According to r²SCAN, interstitial carbon atom at a 90° Shockley partial dislocation in Si (silicon) (No. 227) (Burgers vector 1/6⟨112⟩, line along ⟨110⟩, glide plane (111), core structure: glide set, with the double-period reconstruction, one defect per 15.4 Å of line) (remark: this method missed its lab check) has a binding energy to the dislocation (positive if they attract, charge 0) of 1.86 eV and a binding energy to the dislocation (positive if they attract, charge +1) of 1.77 eV.
At the HSE06 on r²SCAN geometries level, the Si vacancy at the C core of the basal 30° Shockley partial in SiC (P63mc) (4H polytype, Burgers vector 1/3⟨1-100⟩, line along ⟨11-20⟩, glide plane (0001), core structure: glide set, with its core atoms paired along the line, one defect per 12.3 Å of line) (remark: the same calculation in r2SCAN missed its lab check in Si; a neighbour fills the vacancy at the core or in the bulk) shows a binding energy to the dislocation (positive if they attract, Fermi level at mid-gap, charge 0 at the core and +1 in the bulk) of 2.70 eV, a binding energy to the dislocation (positive if they attract, charge +1) of 2.49 eV and a binding energy to the dislocation (positive if they attract, charge -1) of 3.17 eV.
According to r²SCAN, iron on the gallium sublattice at the As-core 30° Shockley partial dislocation in GaAs (gallium arsenide) (No. 216) (Burgers vector 1/6⟨112⟩, line along ⟨110⟩, glide plane (111), core structure: glide set, with its core atoms paired along the line, one defect per 16.0 Å of line) (remark: this method missed its lab check in Si; includes the potential of a charged line, which depends on the cell) has a binding energy to the dislocation (positive if they attract, charge -1) of 0.55 eV.